Computed values

Calculations on orthorhombic Pt3Zr2 (Cmcm, no. 63) with DFT-PBEsol yield a volume of 17.5 Å³/atom. Calculations on tetragonal Al4Ge2La2Rh (I4/mmm, no. 139) with MACE-MPA-0 (machine-learned potential) yield a volume of 21.2 Å³/atom.